Computed values

SiF3 on IrSi(011) (axes b < a < c), Si termination, precovered with 15.3 Si per nm², 1.57 nm² cell | RPBE//rev-vdW-DF2 (remark: the same calculation in rev-vdW-DF2 missed its lab check on clean surfaces; the surface itself rearranges; the layer is metastable) | formation energy referenced to gas-phase HF, SiH4 and H2 -4.08 eV | ΔΔE_ads vs. clean surface (positive = weaker binding) 0.03 eV
SiH2FI + HF → SiH2F2 + HI (gas-phase protonolysis) | transition-state theory with Eckart tunneling on ωB97M-V//ωB97X-D3(BJ) (remark: this method missed its lab check on rates) | decadic logarithm of the fraction of reactive collisions in the infinite-pressure limit at 100 °C -15.4 | decadic logarithm of the fraction of reactive collisions in the infinite-pressure limit at 200 °C -13.0 | decadic logarithm of the fraction of reactive collisions in the infinite-pressure limit at 300 °C -11.4 | decadic logarithm of the fraction of reactive collisions in the infinite-pressure limit at 400 °C -10.3
amorphous Ga2O3, O atom (bonded to 3 Ga; 2.35 Å from the defect) at an O vacancy with one H 2.6 Å away (charge -1; as H on metal; the missing O was bonded to 4 Ga; the metals nearest to the vacant site are Ga at 1.5 Å, Ga at 1.8 Å, Ga at 2.3 Å, Ga at 2.3 Å and Ga at 3.3 Å) | HSE06 on r²SCAN geometries (remark: such values missed their lab check; a learned potential made the glass; metals trap two of the electrons) | ¹⁷O quadrupole coupling C_Q (eQV_zz/h) -4.68 MHz
regular Al–O bond near the a-Al2O3/SnO(001) interface, 0.4 Å into the amorphous Al2O3 from interface 1, total charge 0, reaction: Al-O + H2 → Al-H + H-O | r²SCAN+rVV10 + transition-state theory with a kT/h prefactor (remark: one path at one site in one model; an end point may not be fully relaxed; may include a change elsewhere in the stack; the products have a lower arrangement; not checked against measurements) | log10(k_reverse [s⁻¹]) at 125 °C, incl. ZPE 10.5 | log10(k_reverse [s⁻¹]) at 400 °C, incl. ZPE 11.7
amorphous indium-gallium oxide (1:1 In:Ga), O atom (bonded to 3 Ga; 2.11 Å from the defect) at interstitial H (charge +1; as a hydroxyl; nearest metals Ga at 2.5 Å, In at 2.6 Å, In at 2.9 Å, Ga at 3.1 Å and Ga at 3.2 Å) | HSE06 on r²SCAN geometries (remark: such values missed their lab check; a learned potential made the glass; the sign means little, as η is near 1) | ¹⁷O quadrupole coupling C_Q (eQV_zz/h) 3.77 MHz
amorphous indium-zinc oxide (1:1 In:Zn), In atom (bonded to 5 O at 2.06 to 2.33 Å), defect-free, quenched sample 7 | r²SCAN with semicore states (remark: such values missed their lab check, which had only other elements; a learned potential made the glass; the sign means little, as η is near 1) | ¹¹⁵In C_Q 180 MHz
initially clean Mo(110) with 1.2 H atoms added per nm², recoil ejection of Mo from the surface, kick along the outward normal to the Mo atom, which has 10 Mo-Mo and 1 Mo-H bonds to the surface and lies 1.11 Å below the highest atom, 0.84 nm² cell at 0 K, one trajectory after a recoil of 7.981 eV | r²SCAN molecular dynamics | maximum attractive force on the departing Mo atom 2.82 eV/Å | height of the Mo atom above its initial position when the force peaks 0.71 Å | emission angle with respect to the normal at the moment the molybdenum escapes the surface 7 deg | kinetic energy of the outgoing molybdenum atom transverse to the surface normal as it comes free 0.01 eV | slab kinetic energy as the Mo atom clears the surface 0.20 eV | maximum slab-atom displacement d_max as the Mo clears the surface 0.54 Å
As on Si's site near the interface of SiO2 on Si(001) (model 3), 1.6 Å into the amorphous SiO2 from interface 2, at a site bonded to 4 O | HISS (remark: one site in one model; the same calculation in HSE06 missed its lab check) | Et − Ev (0/-1), Si 1.26 eV